Relaxed structures from a DFT study of La on Ti's site in a stack of amorphous HfO2 between TiN(001) electrodes with 5.2 more O per nm²

They can include metastable forms and reference structures, such as a clean host or a free molecule. Learned potentials proposed many of the starting structures, and made any amorphous part.

A periodic cell (Hf53LaN65O118Ti64), relaxed in r2SCAN:
301
Lattice="10.79 0 0 0 10.79 0 0.7237 -0.3621 28.615" pbc="T T T"
Ti 10.095 3.115 0.043
N 2.105 10.195 0.034
Ti 4.351 10.652 0.026
N 3.904 1.893 0.13
N 9.687 5.193 0.09
N 3.012 6.054 0.117
N 7.216 6.863 0.123
Ti 2.495 8.144 0.057
N 8.865 9.356 0.113
N 6.354 0.238 0.204
N 10.477 1.073 0.227
N 7.997 2.705 0.222
N 1.371 3.523 0.196
N 5.553 4.386 0.181
N 0.529 7.689 0.17
N 4.771 8.557 0.178
Ti 6.4 0.242 2.241
N 8.436 0.632 2.231
Ti 10.47 1.016 2.236
N 1.792 1.462 2.194
Ti 3.909 1.889 2.232
N 5.954 2.294 2.226
Ti 7.993 2.689 2.227
N 10.089 3.124 2.198
Ti 1.389 3.523 2.247
N 3.462 3.959 2.179
Ti 5.555 4.357 2.227
N 7.618 4.785 2.197
Ti 9.678 5.21 2.243
N 0.961 5.614 2.198
Ti 3.031 6.03 2.228
N 5.126 6.455 2.192
Ti 7.225 6.871 2.24
N 9.263 7.276 2.198
Ti 0.502 7.713 2.227
N 2.615 8.12 2.171
Ti 4.73 8.535 2.208
N 6.797 8.944 2.195
Ti 8.879 9.365 2.221
Ti 2.142 10.193 2.219
N 4.277 10.6 2.178
N 0.122 9.771 2.257
Ti 1.791 1.459 4.33
N 3.878 1.875 4.336
Ti 10.101 3.113 4.307
Ti 3.466 3.938 4.312
N 5.538 4.361 4.333
Ti 7.623 4.773 4.341
N 9.688 5.198 4.339
Ti 0.965 5.601 4.325
N 3.044 6.023 4.322
Ti 5.121 6.434 4.343
N 7.202 6.859 4.32
N 0.55 7.689 4.347
Ti 2.623 8.111 4.331
N 4.705 8.523 4.324
Ti 6.785 8.937 4.345
N 8.851 9.352 4.345
N 2.209 10.18 4.322
Ti 4.287 10.605 4.302
N 6.366 0.221 4.358
Ti 8.441 0.641 4.383
N 10.511 1.045 4.366
Ti 5.954 2.293 4.362
N 8.025 2.702 4.36
N 1.388 3.535 4.358
Ti 9.277 7.281 4.362
Ti 0.124 9.769 4.389
Ti 3.878 1.868 6.445
N 10.113 3.114 6.43
Ti 5.543 4.319 6.429
Ti 3.046 5.992 6.415
Ti 7.209 6.874 6.407
Ti 0.548 7.673 6.444
Ti 4.714 8.547 6.423
Ti 2.258 10.179 6.427
N 4.293 10.589 6.449
Ti 6.327 0.21 6.46
N 8.436 0.63 6.541
Ti 10.528 1.095 6.514
N 1.812 1.457 6.498
N 5.95 2.276 6.488
Ti 8.061 2.686 6.518
Ti 1.381 3.53 6.511
N 3.478 3.939 6.454
N 7.618 4.774 6.476
Ti 9.707 5.143 6.473
N 0.974 5.606 6.493
N 5.128 6.43 6.457
N 9.272 7.286 6.492
N 2.632 8.093 6.482
N 6.769 8.935 6.499
Ti 8.816 9.371 6.457
N 10.935 9.75 6.503
N 9.628 5.267 8.438
N 10.589 0.946 8.481
N 3.87 1.869 8.502
N 7.931 2.707 8.491
N 1.524 3.543 8.52
N 5.588 4.333 8.517
N 3.051 5.982 8.477
N 7.21 6.843 8.475
N 4.68 8.502 8.544
N 2.257 10.173 8.52
N 6.36 0.207 8.617
Ti 7.68 4.789 8.63
Ti 5.152 6.381 8.566
N 0.568 7.675 8.609
Ti 2.699 8.092 8.637
N 8.808 9.369 8.581
Ti 1.885 1.404 8.722
Ti 0.972 5.63 8.725
Ti 9.205 7.292 8.702
Ti 10.942 9.781 8.657
Ti 8.396 0.603 8.752
Ti 5.95 2.283 8.813
Ti 6.7 8.893 8.826
Ti 3.466 3.956 8.875
Ti 4.273 10.659 9.046
La 10.228 3.032 9.828
O 5.205 6.122 10.401
O 8.769 1.13 10.511
O 0.459 5.464 10.453
O 2.659 7.849 10.52
O 11.008 9.76 10.53
O 1.651 1.53 10.636
O 5.761 2.422 10.622
O 7.863 4.739 10.592
O 9.308 7.316 10.61
O 6.44 8.537 10.608
O 4.088 0.266 10.724
O 3.731 3.84 10.658
Hf 0.633 7.843 11.245
Hf 5.924 4.35 11.363
Hf 4.388 7.545 11.661
Hf 3.721 2.056 11.968
Hf 9.524 5.32 12.012
Hf 7.966 8.441 12.007
Hf 0.993 0.15 12.09
O 10.221 3.45 12.22
O 7.392 10.409 12.351
Hf 8.443 1.332 12.494
O 7.334 3.02 12.608
O 1.598 9.083 12.602
O 10.974 6.549 12.66
O 5.418 6.037 12.793
O 9.756 8.753 12.762
O 8.157 6.524 12.909
O 4.491 9.047 12.935
O 10.318 0.984 13.038
O 2.361 3.466 13.012
O 4.859 3.615 13.018
O 3.002 6.826 12.96
O 2.554 0.848 13.129
O 4.966 1.18 13.569
O 6.859 8.335 13.735
Hf 3.466 5.077 13.822
Hf 6.074 10.177 14.02
Hf 0.588 3.577 14.126
O 9.885 5.091 14.201
Hf 9.785 7.293 14.275
Hf 2.821 8.667 14.268
O 7.505 1.087 14.443
Hf 6.287 2.771 14.434
Hf 6.499 6.421 14.554
O 7.2 4.551 14.738
O 1.757 5.03 14.976
O 0.825 7.833 14.961
Hf 3.286 1.009 15.18
O 4.391 9.912 15.243
O 1.854 10.185 15.236
O 4.768 5.413 15.316
O 1.691 2.226 15.466
O 9.258 8.814 15.523
O 8.307 6.578 15.67
O 3.193 7.343 15.739
O 10.088 0.61 15.839
O 10.125 3.171 15.755
O 4.75 2.469 15.854
O 6.851 9.993 15.992
Hf 8.741 4.548 16.177
O 6.041 7.534 16.285
Hf 10.981 9.553 16.277
O 7.392 2.736 16.385
Hf 8.21 0.761 16.521
Hf 1.421 6.532 16.527
O 10.482 5.547 17.017
Hf 11.185 1.962 17.061
Hf 7.872 8.271 17.071
O 3.534 0.466 17.177
Hf 4.526 6.493 17.21
Hf 5.092 9.865 17.307
O 0.548 8.01 17.551
Hf 5.696 2.832 17.677
O 8.995 9.932 17.734
O 0.799 0.056 17.82
O 5.787 4.839 17.829
O 6.427 0.835 17.87
O 2.703 5.849 17.932
O 4.065 8.332 18.031
O 9.388 1.699 18.11
O 8.479 4.396 18.215
O 8.185 6.779 18.356
O 6.539 8.999 18.548
O 1.736 2.242 18.573
Hf 2.636 0.437 19.029
Hf 9.979 5.93 18.962
O 4.545 2.137 19.207
O 10.72 3.999 19.367
O 4.913 6.46 19.433
Hf 10.082 10.541 19.406
O 4.551 10.355 19.462
O 6.874 2.9 19.556
Hf 6.906 5.529 19.57
Hf 8.918 2.925 19.786
O 9.657 8.475 19.87
Hf 6.299 0.703 19.953
Hf 2.882 6.153 20.048
O 0.883 6.582 20.017
O 1.304 9.945 19.979
O 2.948 4.151 20.139
Hf 5.213 8.41 20.19
O 8.325 0.697 20.315
O 10.595 1.57 20.466
Hf 1.279 3.012 20.545
O 8.713 5.113 20.562
O 7.115 7.329 20.591
O 2.662 1.387 20.838
O 3.021 8.055 20.822
Hf 4.453 3.073 21.015
Hf 0.745 8.363 21.086
O 5.686 4.651 21.323
O 6.41 9.794 21.25
Hf 8.46 8.537 21.567
O 10.164 9.967 21.589
O 5.555 1.484 21.717
O 8.909 2.944 21.917
O 0.598 4.326 22.01
O 9.847 7.211 22.136
O 5.205 7.449 22.144
O 2.998 5.921 22.153
Hf 9.567 1.018 22.336
O 3.872 10.027 22.411
O 3.032 3.011 22.559
Hf 9.438 5.018 22.608
Hf 2.709 0.846 22.848
O 8.129 10.355 22.948
O 0.688 1.416 23.01
O 1.39 8.386 23.031
Hf 5.805 -0.118 23.116
Hf 5.87 5.646 23.121
Hf 3.467 7.878 23.054
O 7.733 5.983 23.167
Hf 2.006 4.731 23.454
O 4.227 1.175 24.187
O 10.889 5.75 24.164
O 6.415 3.805 24.254
O 6.805 1.171 24.392
O 9.29 3.905 24.389
O 3.925 4.509 24.409
O 6.55 9.238 24.442
O 9.428 1.205 24.524
O 1.87 -0.027 24.571
O 2.406 6.617 24.618
O 4.967 6.802 24.57
O 9.643 8.856 24.623
Hf 11.21 7.723 24.733
O 4.01 9.077 24.684
O 1.206 3.359 24.841
Hf 4.883 2.832 25.089
Hf 8.288 10.191 25.095
Hf 11.39 1.455 25.203
Hf 7.92 2.653 25.225
Hf 10.502 4.607 25.925
Hf 5.581 8.272 25.926
Hf 3.673 5.776 26.054
Hf 2.95 9.928 26.098
O 1.226 8.828 26.359
O 6.239 2.527 26.569
O 10.182 6.653 26.568
O 10.252 -0.186 26.735
O 8.074 0.979 26.736
O 8.498 4.203 26.73
O 7.504 8.799 26.718
O 2.277 1.047 26.752
O 10.648 2.671 26.798
O 4.042 3.775 26.765
O 1.701 5.233 26.758
O 5.694 6.248 26.796
O 3.597 7.795 26.822
O 4.945 10.137 26.793
Ti 11.357 9.55 28.033
Ti 9.133 0.383 28.206
Ti 6.733 1.893 28.22
Ti 10.021 6.859 28.367
Ti 8.304 4.418 28.519
Ti 7.547 8.596 28.535
Ti 2.47 1.131 28.58
Ti 4.199 3.561 28.596
Ti 1.692 5.223 28.588
Ti 5.894 6.1 28.581

A periodic cell (Hf53N65O118Ti65), relaxed in r2SCAN:
301
Lattice="10.79 0 0 0 10.79 0 0.7237 -0.3621 28.615" pbc="T T T"
Ti 3.445 3.94 0.01
N 2.077 10.213 0.029
Ti 4.319 10.672 0.043
N 3.867 1.909 0.132
Ti 10.063 3.129 0.067
N 9.659 5.209 0.076
N 2.985 6.073 0.109
N 7.187 6.879 0.13
Ti 2.476 8.156 0.07
N 8.835 9.367 0.133
N 6.326 0.256 0.213
N 10.449 1.082 0.233
N 7.966 2.721 0.225
N 1.338 3.54 0.197
N 5.522 4.402 0.185
N 0.496 7.712 0.171
N 4.741 8.569 0.175
Ti 6.364 0.265 2.247
N 8.399 0.654 2.239
Ti 10.429 1.037 2.239
N 1.753 1.485 2.2
Ti 3.873 1.909 2.234
N 5.917 2.315 2.217
Ti 7.952 2.715 2.225
N 10.052 3.146 2.195
Ti 1.355 3.548 2.242
N 3.425 3.982 2.179
Ti 5.518 4.38 2.228
N 7.584 4.806 2.197
Ti 9.643 5.234 2.239
N 0.925 5.636 2.194
Ti 2.994 6.056 2.227
N 5.091 6.476 2.193
Ti 7.189 6.89 2.244
N 9.228 7.3 2.199
Ti 0.468 7.741 2.225
N 2.579 8.143 2.172
Ti 4.693 8.556 2.213
N 6.761 8.966 2.2
Ti 8.845 9.385 2.227
Ti 2.106 10.212 2.219
N 4.24 10.622 2.178
N 0.085 9.794 2.257
N 3.835 1.902 4.331
Ti 10.053 3.15 4.294
N 1.344 3.566 4.349
Ti 3.426 3.97 4.301
N 5.5 4.386 4.337
Ti 7.583 4.804 4.335
N 9.644 5.23 4.343
Ti 0.921 5.633 4.322
N 3.003 6.049 4.32
Ti 5.083 6.456 4.346
N 7.162 6.883 4.324
N 0.508 7.717 4.343
Ti 2.585 8.134 4.326
N 4.664 8.548 4.32
Ti 6.744 8.958 4.344
N 8.81 9.38 4.346
N 2.166 10.207 4.318
Ti 4.241 10.63 4.295
N 6.319 0.248 4.355
Ti 8.398 0.669 4.408
N 10.465 1.076 4.364
Ti 1.744 1.488 4.359
Ti 5.907 2.323 4.359
N 7.98 2.732 4.358
Ti 9.233 7.307 4.364
Ti 10.872 9.799 4.394
Ti 3.833 1.908 6.434
N 10.058 3.155 6.396
N 3.437 3.971 6.44
Ti 5.506 4.34 6.441
Ti 2.995 6.009 6.42
Ti 7.169 6.891 6.416
Ti 4.668 8.578 6.415
Ti 2.214 10.212 6.428
N 4.241 10.621 6.441
Ti 6.268 0.247 6.452
N 8.378 0.667 6.529
Ti 10.459 1.155 6.501
N 1.757 1.498 6.491
N 5.893 2.304 6.476
Ti 8.006 2.735 6.52
Ti 1.32 3.573 6.495
N 7.579 4.801 6.486
Ti 9.657 5.169 6.493
N 0.923 5.636 6.482
N 5.083 6.455 6.452
N 9.224 7.327 6.481
Ti 0.507 7.702 6.451
N 2.587 8.12 6.465
N 6.72 8.966 6.503
Ti 8.767 9.404 6.459
N 10.887 9.799 6.51
N 9.588 5.377 8.448
N 10.489 1.054 8.546
N 3.814 1.912 8.507
N 7.814 2.722 8.475
N 1.505 3.593 8.502
N 5.546 4.357 8.539
N 2.987 6.002 8.458
Ti 5.133 6.407 8.518
N 7.156 6.88 8.468
N 4.631 8.536 8.531
N 2.199 10.211 8.488
N 6.275 0.231 8.619
Ti 8.347 0.66 8.639
Ti 1.799 1.536 8.579
Ti 9.147 7.362 8.641
N 0.531 7.737 8.565
Ti 2.644 8.114 8.593
N 8.761 9.406 8.567
Ti 10.936 9.783 8.632
Ti 7.723 4.72 8.703
Ti 0.908 5.543 8.715
Ti 5.882 2.288 8.836
Ti 6.613 8.948 8.796
Ti 3.423 3.987 8.887
Ti 4.17 -0.087 9.051
Ti 10.372 1.889 10.359
O 5.034 6.143 10.377
O 8.657 1.005 10.515
O 9.991 3.533 10.535
O 0.665 5.78 10.503
O 2.664 7.961 10.495
O 0.293 9.788 10.528
O 1.507 1.484 10.606
O 7.655 4.895 10.611
O 9.315 7.379 10.586
O 6.346 8.513 10.623
O 5.696 2.427 10.666
O 3.682 3.835 10.693
O 3.967 0.292 10.757
Hf 0.66 7.81 11.213
Hf 5.788 4.451 11.294
Hf 9.644 5.259 11.622
Hf 4.388 7.631 11.579
Hf 7.929 8.386 11.925
Hf 3.848 2.091 12.017
Hf 1.132 0.082 12.108
O 7.22 10.348 12.323
Hf 8.318 1.201 12.518
O 10.368 1.294 12.464
O 7.346 2.862 12.625
O 10.895 6.612 12.711
O 1.617 9.023 12.655
O 9.661 8.99 12.732
O 5.482 6.115 12.769
O 8.314 6.487 12.856
O 3.023 6.831 12.884
O 4.53 9.029 12.996
O 2.5 3.503 13.116
O 4.941 3.675 13.051
O 2.571 0.928 13.163
O 10.112 4.136 13.162
O 5.003 1.173 13.616
O 7.009 8.296 13.778
Hf 3.512 5.194 13.913
Hf 6.08 10.095 14.062
Hf 9.775 7.524 14.155
Hf 0.814 3.496 14.253
Hf 2.854 8.601 14.271
O 7.522 1.01 14.494
Hf 6.351 2.794 14.458
Hf 6.683 6.326 14.458
O 7.446 4.491 14.738
O 1.705 5.072 15.017
O 0.826 7.84 14.999
Hf 3.348 0.978 15.215
O 1.882 10.178 15.188
O 4.974 5.247 15.29
O 4.391 9.87 15.281
O 3.271 7.074 15.542
O 9.285 8.938 15.545
O 1.742 2.157 15.613
O 8.594 6.517 15.569
O 10.12 0.737 15.839
O 4.809 2.409 15.894
O 10.237 3.426 15.885
O 6.846 9.923 16.047
O 6.231 7.332 16.227
Hf 11.039 9.636 16.283
O 7.431 2.712 16.436
Hf 8.738 4.583 16.413
Hf 8.232 0.717 16.555
Hf 1.419 6.581 16.614
Hf 4.613 6.405 17.129
Hf 7.921 8.231 17.094
O 3.556 0.442 17.21
Hf 11.178 2.059 17.195
O 10.522 5.632 17.227
Hf 5.11 9.838 17.341
O 0.766 8.179 17.555
Hf 5.72 2.759 17.713
O 4.073 8.253 17.773
O 9.022 9.921 17.771
O 0.804 0.119 17.854
O 6.482 0.796 17.925
O 5.82 4.765 17.874
O 2.777 5.816 17.905
O 9.378 1.687 18.15
O 8.197 6.674 18.321
O 8.458 4.315 18.365
O 6.548 8.885 18.532
O 1.77 2.254 18.651
Hf 2.661 0.437 19.052
O 4.546 2.061 19.234
Hf 9.972 5.891 19.164
O 4.954 6.468 19.406
Hf 10.112 10.5 19.436
O 10.714 3.939 19.456
O 4.575 10.264 19.46
Hf 6.889 5.474 19.63
O 6.848 2.844 19.655
Hf 8.913 2.855 19.883
O 9.702 8.385 19.872
Hf 6.311 0.668 20.006
Hf 2.947 6.11 20.035
O 0.952 6.558 19.991
O 1.335 9.92 19.986
O 2.963 4.113 20.157
O 8.341 0.664 20.35
Hf 5.266 8.367 20.269
O 10.616 1.517 20.494
O 7.164 7.291 20.613
Hf 1.304 2.962 20.665
O 8.681 5.053 20.66
O 3.079 8.027 20.794
O 2.696 1.344 20.877
Hf 4.471 3.039 21.035
Hf 0.809 8.328 21.087
O 6.444 9.763 21.279
O 5.677 4.649 21.351
Hf 8.513 8.473 21.624
O 10.181 9.899 21.589
O 5.551 1.445 21.755
O 8.927 2.876 21.988
O 0.595 4.325 22.052
O 9.898 7.126 22.111
O 2.996 5.916 22.152
O 5.231 7.417 22.165
Hf 9.594 0.962 22.38
O 3.898 9.994 22.425
O 3.016 3.007 22.553
Hf 9.445 4.988 22.688
Hf 2.743 0.812 22.886
O 0.722 1.419 22.995
O 1.415 8.363 23.033
O 8.159 10.305 22.968
Hf 3.488 7.862 23.086
Hf 5.831 -0.153 23.168
Hf 5.879 5.614 23.186
O 7.743 5.992 23.214
Hf 2.016 4.743 23.485
O 4.249 1.172 24.212
O 10.892 5.741 24.204
O 6.429 3.778 24.272
O 6.848 1.128 24.409
O 9.309 3.874 24.431
O 3.951 4.517 24.409
O 9.463 1.172 24.539
O 6.569 9.205 24.463
O 1.869 -0.037 24.578
O 2.417 6.613 24.624
O 4.966 6.81 24.581
O 9.65 8.818 24.593
O 4.018 9.084 24.701
Hf 11.225 7.714 24.779
O 1.234 3.359 24.857
Hf 4.88 2.839 25.127
Hf 8.313 10.163 25.135
Hf 11.413 1.474 25.225
Hf 7.936 2.619 25.267
Hf 10.498 4.615 25.978
Hf 5.578 8.277 25.967
Hf 3.671 5.78 26.086
Hf 2.946 9.928 26.124
O 1.222 8.83 26.371
O 6.239 2.52 26.582
O 10.166 6.674 26.574
O 10.222 -0.224 26.75
O 8.08 0.972 26.742
O 2.255 1.054 26.748
O 8.476 4.217 26.737
O 7.502 8.81 26.737
O 10.626 2.668 26.8
O 4.028 3.784 26.771
O 1.686 5.25 26.761
O 5.682 6.253 26.802
O 3.583 7.803 26.825
O 4.935 10.147 26.801
Ti 11.34 9.548 28.06
Ti 9.114 0.382 28.226
Ti 6.706 1.904 28.26
Ti 9.988 6.879 28.382
Ti 8.272 4.436 28.527
Ti 2.443 1.148 28.585
Ti 1.664 5.245 28.603
Ti 5.867 6.117 28.6
Ti 7.518 8.612 28.568
